First-principles data

According to r2SCAN meta-GGA, vanadium incorporated on the Mn sublattice in TaMnCo$_{2}$ (space group Fm$\bar{3}$m) (substitution level 1/8) has a substitution energy of 0.51 eV.
According to r2SCAN meta-GGA, Co$_{8}$Pt$_{3}$ (space group C2/m) has an a-axis lattice constant of 8.172 Å, a cell length b of 3.666 Å, a c lattice constant of 9.333 Å, a ρ$_{calc}$ of 13.03 g cm⁻³, a ⟨d$_{NN}$⟩ of 2.553 Å and a cell angle beta (conventional cell) of 105.6 °.
According to r2SCAN meta-GGA, Ag$_{4}$CuIn(1 1 0) (space group P4/mmm) (slab thickness = 8.4 Å) has a ⟨d$_{NN}$⟩ of 2.746 Å, a film thickness measured between the outermost atomic centers of 7.451 Å and a min. internuclear distance of 2.570 Å.
At the HSE06 hybrid DFT level, Mo$_{2}$VO$_{6}$(0 0 1) (space group P4$_{2}$/mnm) (slab thickness = 8.3 Å) (remark: doubtful: the cell's symmetry or starting geometry may have kept it from a lower structure) shows a maximum local spin moment of 1.716 μ_B.